Computed values

| Crystal | Space group | System | Method | Remark | Result |
|---|---|---|---|---|---|
| ZrNbSe3Te | Pm | biaxially strained by +3% in the (001) plane, cell otherwise fixed | optB88-vdW | - | N(E) within ~0.4 eV of EF 0.595 states/eV per atom |
| MnCd2Bi3S6 | C2/m | on the lattice of MnCo2Bi3S6 | DFT-LDA | - | N(E) within ~0.4 eV of EF 0.406 states/eV per atom; spin polarization near EF -10.68 %; largest on-site spin moment 2.786 μB |
| Fe2Pd3Au | P4/mmm | AFM stacking of FM (100) layers | r²SCAN | - | N(E) within ~0.4 eV of EF 0.701 states/eV per atom; largest on-site spin moment 3.311 μB |
| La2NiSb | Pnma | under uniaxial strain of -2% in the [001] direction | r²SCAN | - | N(E) within ~0.4 eV of EF 0.718 states/eV per atom; strain energy 1.607 meV atom⁻¹; axial stress under uniaxial loading (tensile positive) -1.010 GPa |
| Ca3Re2O7 | I4/mmm | - | r²SCAN+rVV10 | - | N(E) within ~0.4 eV of EF 0.360 states/eV per atom |
| Ni8AuPdSn2 | P3m1 | - | TM | - | N(E) within ~0.4 eV of EF 1.120 states/eV per atom |
| NbWMn4 | P-3m1 | +2% isotropic strain within the (0001) plane | vdW-DF3-opt1 | doubtful: the average over energy may be far from the value at the Fermi level itself, and can even change the other way | N(E) within ~0.4 eV of EF 1.438 states/eV per atom |
| N2Te3O2 | C2/c | - | rev-vdW-DF2 | doubtful | N(E) within ~0.4 eV of EF 0.179 states/eV per atom |
| Sn4Zn4S7Se | P3m1 | using the Pb4Zn4S7Se cell parameters | r²SCAN+rVV10 | - | N(E) within ~0.4 eV of EF 0.218 states/eV per atom |
| VAu2 | Cmcm | biaxially strained by -1.5% in the (001) plane, cell otherwise fixed | HSE | doubtful: the cells may differ in a second way, such as a distortion that only some of them made, so their differences needn't come from the stated change | N(E) within ~0.4 eV of EF 0.302 states/eV per atom |
| B3Al5As3Bi5 | R3m | - | HSE | - | N(E) within ~0.4 eV of EF 0.061 states/eV per atom |
| Mo2NbW5 | Cmmm | on the lattice of Ta2NbW5 | optB88-vdW | - | N(E) within ~0.4 eV of EF 0.502 states/eV per atom |
| SrNi2Ge2 | I4/mmm | - | GGA-PBEsol | - | N(E) within ~0.4 eV of EF 0.664 states/eV per atom |
| GaAl2N2As | P3m1 | +1.5% isotropic strain within the (10-10) plane | HSE | - | N(E) within ~0.4 eV of EF 0.086 states/eV per atom |
| Ag3BiSe4 | Pc | - | WC | - | N(E) within ~0.4 eV of EF 0.606 states/eV per atom |
| Zr3HfSe2Te6 | P2/m | -2.4% isotropic strain within the (010) plane | rev-vdW-DF2 | - | N(E) within ~0.4 eV of EF 0.314 states/eV per atom; strain energy 7.577 meV atom⁻¹; mean in-plane stress σ∥ (positive = tensile) -1.865 GPa |
| Ti3NbAl8 | Cm | under uniaxial strain of +1% in the [010] direction | GGA-PBEsol | - | N(E) within ~0.4 eV of EF 0.451 states/eV per atom; strain energy 0.713 meV atom⁻¹; axial stress under uniaxial loading (tensile positive) 1.640 GPa |
| Zr2Ta2FeCo | P4212 | - | MS1 | - | N(E) within ~0.4 eV of EF 1.058 states/eV per atom |
| C24H12Cl4N4O2S8 | P-1 | under 1 GPa | r²SCAN+D3(BJ) | - | N(E) within ~0.4 eV of EF 0.074 states/eV per atom |
| TiSn3S4Te4 | C2 | +1.5% biaxial strain in the (100) plane | r²SCAN | - | N(E) within ~0.4 eV of EF 0.344 states/eV per atom; strain energy 1.233 meV atom⁻¹; mean in-plane stress σ∥ (positive = tensile) 0.520 GPa |
| PtCo2Ni2Si10 | R3m | under 3 GPa | HSE | - | N(E) within ~0.4 eV of EF 0.148 states/eV per atom |
| Hf5TiC2N4 | C2/m | +1.5% biaxial strain in the (001) plane | BLYP | - | N(E) within ~0.4 eV of EF 0.297 states/eV per atom |
| C4H12AuN2O6 | C2/c | using the C4H12CuN2O6 cell parameters | HSE06+D3(BJ) | doubtful: the cell isn't fully relaxed | N(E) within ~0.4 eV of EF 0.110 states/eV per atom |
| CePd2Al3In5 | Cm | - | HISS | - | N(E) within ~0.4 eV of EF 0.199 states/eV per atom; spin polarization near EF -0.13 %; largest on-site spin moment 1.013 μB |